Al3N2P (space group P3m1); PBEsol+D3(BJ); density of states within about 0.4 eV of the Fermi level: 0.075 states/eV per atom
CaCdAsCl (space group R-3m), constrained to the CaZnAsCl lattice; rVV10; computed smallest direct gap: 1.114 eV
SnGe2Si3N8 (space group R-3m); DFT (LDA); transverse speed of sound in a polycrystal: 5.867 km/s; elastic Debye temperature: 914.2 K
Al2Si2O7 (space group C2/m); SevenNet-0 (machine-learned potential) (remark: without LO-TO splitting); top optical phonon: 1238 cm-1